Computed values

[r2SCAN on HSE06 geometries] 4H-silicon carbide, Be–F defect pair (Be_{Si}–F_{i}), 4H polytype, charge 0, spin 1/2, on the hexagonal site of Si, about Cs symmetry, nucleus: Si with 4 C at 1.88 to 1.89 Å, 4.54 Å from the atom with the most spin: Voronoi spin population of the atom = 0.009 electrons
[r2SCAN+rVV10 with HSE06 band edges] gallium antimonide (GaSb), Ca substituting for Ga, atoms exchanged with reservoirs of the pure elements (remark: an unsure finite-size correction; not checked against measurements): defect formation energy with E_F halfway between the VBM and CBM = 0.15 eV, favoured charge state with the Fermi energy at the middle of the band gap = -1 e
[harmonic transition-state theory on r2SCAN+rVV10//rev-vdW-DF2] AlClI3* dissociation to AlI3* + Cl* on the (110) face of Al-terminated D0₂₃ (ZrAl3-type) ZrAl3 (remark: the same calculation in rev-vdW-DF2 missed its lab check on barriers; an earlier saddle may be higher): log₁₀ of the forward rate constant k_f (s⁻¹) at 200 °C = 4.1, log₁₀ of the forward rate constant k_f (s⁻¹) at 300 °C = 5.6, log₁₀ of the forward rate constant k_f (s⁻¹) at 400 °C = 6.6, log10 k_b (s⁻¹ per site, unit coverages) at 300 °C = -4.0
[PBEsol on HSE06 geometries] wurtzite GaN [P63mc], Li on Ga's site next to Mn on Ga's site, charge +1, spin 1/2, about Cs symmetry, nucleus: Ga with 4 N at 1.92 to 2.00 Å, 3.17 Å from the atom with the most spin, mean of 2 alike (remark: the ground state is unsure; may not be the lowest state of this charge; may be spin-contaminated): ⁶⁹Ga quadrupole coupling constant = 23.7 MHz, Voronoi spin population of the atom = 0.013 electrons
[r2SCAN molecular dynamics] reconstructed amorphous HfO2 with F, recoil ejection of O from the surface, PKA: O with 2 O–Hf bonds to the surface, depth from topmost atom: 2.49 Å, E_PKA = 13.32 eV, direction: outward normal, cell: 1.19 nm², temperature: 0 K, one trajectory (remark: a learned potential made the glass): surface-normal KE of O (t = 4.33 fs) = 11.83 eV, surface-normal KE of O (t = 9.06 fs) = 9.24 eV, surface-normal KE of O (t = 13.57 fs) = 6.73 eV, surface-normal KE of O (t = 20.06 fs) = 4.57 eV, surface-normal KE of O (t = 27.84 fs) = 3.28 eV, surface-normal KE of O (t = 35.35 fs) = 2.58 eV
[r2SCAN-D4/SMD//B3LYP-D4] aqueous cleavage of the Ge-Ge bond of Ge(OH)-Ge at a corner of a ten-atom germanium cage capped with H, as on a (111) face (a cluster model of germanium), by HF2⁻, 1 M etchant, 3 more waters treated explicitly, associative channel (remark: this method missed its lab check; ωB97M-V's barriers for Ge and SiGe are far above those from measured etch rates): Gibbs free energy barrier at 25 °C (largest rise from the reactants or any preceding minimum) = 121.7 kJ/mol, decadic logarithm of the Eyring–Polanyi rate per bond in s⁻¹ at 25 °C with etchant at 1 mol dm⁻³ = -8.5
[r2SCAN] AlSc [Pm-3m], vacancy-mediated migration of Ni, replacing aluminum, with an aluminum-site vacancy as its partner: net Bader charge of the Ni atom in the transition state = -2.47 e, magnetic moment of Ni at the transition state = 0.01 μB, relaxation volume at the saddle point = 5.2 Å3, shortest Ni-Al interatomic distance at the saddle point = 2.34 Å, shortest Ni-Sc interatomic distance at the saddle point = 2.77 Å
[r2SCAN+rVV10] CoAl(001)/KNbO3(001)/CoAl(001) capacitor (P4mm film, Co-terminated electrodes) under short-circuit boundary conditions, 16 cation planes thick, ending in NbO2 below and KO above, CsCl-type CoAl strained to fit the film, abrupt single-domain model, polarized toward the top interface, at the interface that the polarization points away from (remark: not checked against measurements): areal density of O(film)–Co(electrode) contacts = 12.7 per nm², minimum d(O–Co) across the interface (film O, electrode Co) = 1.89 Å, ⟨d⟩ of O(film)–Co(electrode) contacts = 1.89 Å, areal density of Nb(film)–Co(electrode) contacts = 25.4 per nm², minimum d(Nb–Co) across the interface (film Nb, electrode Co) = 2.78 Å, ⟨d⟩ of Nb(film)–Co(electrode) contacts = 2.78 Å
[LAK on r2SCAN geometries] amorphous Ga-Zn oxide (Ga:Zn = 1:2), Zn atom (neighbours O at 1.92, 1.99, 2.06 and 2.27 Å; nearest metal Ga at 2.84 Å; 2.79 Å from the defect) at interstitial H (charge +1; as a hydroxyl; nearest metals Zn at 2.3 Å, Zn at 2.5 Å, Ga at 2.6 Å, Zn at 2.8 Å and Ga at 2.9 Å) (remark: such values missed their lab check; a learned potential made the glass; includes a lasting rearrangement of the glass): ⁶⁷Zn C_Q = 33.2 MHz, η_Q = 0.79
[r2SCAN] amorphous Ga-Zn oxide (Ga:Zn = 5:1), O atom (bonded to 3 Ga; 3.93 Å from the defect) at interstitial H (charge -1; as H on metal; nearest metals Ga at 1.5 Å, Ga at 2.5 Å, Ga at 2.8 Å, Ga at 2.9 Å and Ga at 2.9 Å) (remark: not checked against measurements; a learned potential made the glass; usually not the lowest form at this charge; includes a lasting rearrangement of the glass; without the cell's charged background, about 0.2 eV higher per unit of positive charge; with the core hole its sign may differ): O 1s binding energy shift in the initial-state approximation, relative to the O mean in the pristine film = -0.04 eV, initial-state contribution to the O 1s binding energy shift, referenced to the same atom with no defect present = -0.19 eV
[r2SCAN] monoclinic P21/c HfO2 with 12.5% cation-site Y doping and 3.12% of O sites vacant for charge compensation, on a (001) polar-phase template at +2% epitaxial strain, in its own energetically favored orientation, one Hf28Y4O62 quasirandom configuration (remark: not checked against measurements): pseudocubic lattice parameter, shortest axis = 5.167 Å, pseudocubic lattice parameter b_pc, with a_pc ≤ b_pc ≤ c_pc = 5.170 Å, pseudocubic long-axis length = 5.367 Å
[PBEsol on r2SCAN geometries] a-Al2O3 with OH (reconstructed) + 1.8 HF nm⁻², recoil ejection of AlF2 from the surface, center-of-mass impulse on AlF2 along the outward normal, with its Al atom 1.68 Å below the highest atom and 2 Al-O bonds to the substrate, cell area 1.11 nm², T = 0 K (remark: not checked against measurements; a learned potential made the glass): energy required to fully detach neutral AlF2 without re-optimisation of either fragment = 7.90 eV
[r2SCAN on HSE06 geometries] hafnon (hafnium silicate), Ti–vacancy defect pair (Ti_{Hf}–Vac_{O}), charge +1, spin 1/2, about Cs symmetry, nucleus: O with 1 Si at 1.62 Å, 1 Hf at 2.09 Å and 1 Ti at 2.16 Å, 2.16 Å from the atom with the most spin, mean of 2 alike: Voronoi spin population of the atom = 0.007 electrons
[RPBE//r2SCAN+rVV10] Ge(111) surface with each topmost Ge atom bonded to one H atom, etch step (*Ge)GeH(OH)2 → *GeH + Ge(OH)2(g) (Ge(OH)2 leaving), 1.25 nm² surface cell (remark: not checked against measurements): ΔE_r with products still adsorbed = 0.26 eV
[r2SCAN] RuO2 [P42/mnm], rutile-type structure, in shear on (010) along [001], other stresses relaxed (remark: run without spin, though a magnetic state lies lower at the highest stress): energy increase ΔE relative to the unsheared crystal at 21% shear strain = 171.2 meV/atom, energy increase ΔE relative to the unsheared crystal at 24.5% shear strain = 230.0 meV/atom
[r2SCAN on r2SCAN+rVV10 geometries] bare hexagonal La2O3(0001) surface, O atom (in OH; bonded to H, and to 3 La of the surface; donating an H bond to O) of reacted H2O2 (split into 2 × OH (on La)), adsorbate coverage of 0.83 per nm² (remark: other products may be lower; a little less sure, as it converged slowly): final-state partial charge on O from Bader analysis, including the charge of the core hole = -0.84 e, number of electrons gained by the adsorbate on core-hole formation from Bader analysis, which overestimates the charge transfer = 0.28